DFT results

When TlVF8 (Amm2) is calculated with PBEsol, the 50th-percentile optical transition energy is 5.423 eV.

When Ge10Sn3SiC2 (Cm) is calculated with PBEsol, the D(E) averaged from about 0.4 eV below to about 0.4 eV above E_F is 0.186 states/eV per atom.